Calculated properties

## K2NiF4-type calcium orthogermanate, under biaxial strain of +0.75% in the (100) plane
PBEsol+D3 results
hole mass (harmonic mean over directions): 1.245 m_e